transition-state theory on PBEsol with r2SCAN+rVV10's prefactor gives a single Ga adatom on clean AlN(10-10) (remark: the same calculation in r2SCAN+rVV10 missed its lab check on barriers; only a scale, as the barrier is under 3 kT) a rate constant k_hop(250 °C) per path, easiest direction of 1.8e+11 s⁻¹ and a rate constant k_hop(400 °C) per path, easiest direction of 3.2e+11 s⁻¹.
transition-state theory on RPBE with r2SCAN+rVV10's prefactor gives an isolated W adatom on Mo(110) whose top layer contains Ge at a fraction of 1/4 (remark: not checked against measurements; the added element's arrangement is assumed) a rate constant k_hop(25 °C) per path, easiest direction of 2.4e-05 s⁻¹, a rate constant k_hop(100 °C) per path, easiest direction of 0.061 s⁻¹, a rate constant k_hop(250 °C) per path, easiest direction of 460 s⁻¹ and a rate constant k_hop(400 °C) per path, easiest direction of 64000 s⁻¹.
transition-state theory on r2SCAN+rVV10 predicts that Ir/1T-SnS2 monolayer (single adatom) (remark: this method missed its lab check on barriers; the prefactor is assumed, and may be tenfold off) has a rate constant k_hop(25 °C) per path, easiest direction of 8e-29 s⁻¹, a rate constant k_hop(100 °C) per path, easiest direction of 1.7e-20 s⁻¹, a rate constant k_hop(250 °C) per path, easiest direction of 5.4e-11 s⁻¹ and a rate constant k_hop(400 °C) per path, easiest direction of 1.1e-05 s⁻¹.
transition-state theory on r2SCAN+rVV10 predicts that a single fluorine atom on the (111) face of gold (remark: this method missed its lab check on barriers) has a rate constant k_hop(25 °C) per path, easiest direction of 6e+10 s⁻¹ and a rate constant k_hop(100 °C) per path, easiest direction of 1.4e+11 s⁻¹.
transition-state theory on PBEsol with r2SCAN+rVV10's prefactor predicts that a single chlorine atom on the (110) face of aluminum (remark: the same calculation in r2SCAN+rVV10 missed its lab check on barriers; only a scale, as the barrier is under 3 kT) has a rate constant k_hop(100 °C) per path, easiest direction of 1.1e+11 s⁻¹, a rate constant k_hop(250 °C) per path, easiest direction of 2.4e+11 s⁻¹ and a rate constant k_hop(400 °C) per path, easiest direction of 3.7e+11 s⁻¹.
transition-state theory on r2SCAN+rVV10 gives a single F adatom on clean ZrN(100) (remark: this method missed its lab check on barriers; the program warned about an electronic state) a rate constant k_hop(25 °C) per path, easiest direction of 860 s⁻¹, a rate constant k_hop(100 °C) per path, easiest direction of 68000 s⁻¹, a rate constant k_hop(250 °C) per path, easiest direction of 1e+07 s⁻¹ and a rate constant k_hop(400 °C) per path, easiest direction of 1.6e+08 s⁻¹.
transition-state theory on PBEsol with r2SCAN+rVV10's prefactor predicts that one adsorbed Mn atom on a (111)-oriented Ag substrate compressed by 3% along both in-plane directions (remark: not checked against measurements; only a scale, as the barrier is under 3 kT) has a rate constant k_hop(25 °C) per path, easiest direction of 2.9e+11 s⁻¹, a rate constant k_hop(100 °C) per path, easiest direction of 4e+11 s⁻¹, a rate constant k_hop(250 °C) per path, easiest direction of 5.9e+11 s⁻¹ and a rate constant k_hop(400 °C) per path, easiest direction of 7.3e+11 s⁻¹.
transition-state theory on PBEsol with r2SCAN+rVV10's prefactor predicts that a single sodium atom on the (111) face of copper (remark: the same calculation in r2SCAN+rVV10 missed its lab check on barriers; a barrier under about 0.01 eV isn't resolved; only a scale, as the barrier is under 3 kT) has a rate constant k_hop(25 °C) per path, easiest direction of 7e+11 s⁻¹, a rate constant k_hop(100 °C) per path, easiest direction of 7.3e+11 s⁻¹, a rate constant k_hop(250 °C) per path, easiest direction of 7.7e+11 s⁻¹ and a rate constant k_hop(400 °C) per path, easiest direction of 8e+11 s⁻¹.